Calculated properties

crystal  symmetry  system  method  remark  result
Ru  P6_3/mmc, #194  vanadium on the ruthenium sublattice at the γus configuration for (0001) slip by 1/3[1-100]  r2SCAN  not checked against measurements; the reference site may not be converged  segregation energy at the site closest to the fault plane (negative = bound) -0.130 eV; Δγ per 1% of sites (dilute random solution estimate) -8.4 mJ/m²
ZrSi2(021) slab containing one Si_Zr antisite defect 1.1 Å from its Si-terminated surface  -  axes c < a < b  rev-vdW-DF2  this method missed its lab check on pure metals; reference state: metastable, as a structure with a displaced host atom lies lower  seg. energy (ref. like site at depth 4.6 Å, negative favors this site) -1.26 eV
GaN  P6_3mc, #186  cadmium on a gallium site at an I2-type (0001) stacking fault, charge state -1  r2SCAN  not checked against measurements  dopant segregation energy at the site closest to the fault plane, taken from the side of the polar fault with the lower dopant energy, negative values meaning segregation is favored 0.085 eV; dopant segregation energy at the most favorable site near the fault, taken from the side of the polar fault with the lower dopant energy, negative values meaning segregation is favored 0.022 eV
Sb substituting for one Co atom at a depth of 0.1 Å in Co/Si-terminated CoSi(100)  -  off-site relaxation of Sb  BEEF-vdW on rescaled rev-vdW-DF2 geometries  the same calculation in rev-vdW-DF2 missed its lab check on pure metals; metastable, as the impurity lies lower away from the site; reference state: metastable, as a structure with a displaced host atom lies over 1 eV lower  seg. energy (ref. like site at depth 4.3 Å, negative favors this site) -5.20 eV